First-principles data

WC run on Al2InP2As (space group P3m1) finished: computed widest band gap in the vicinity of the Fermi level = 0.710 eV, computed gap between the highest occupied and lowest unoccupied levels = 0.710 eV
PBE0 run on MoWS3Se (space group P3m1) finished: computed widest band gap in the vicinity of the Fermi level = 2.191 eV, computed gap between the highest occupied and lowest unoccupied levels = 2.191 eV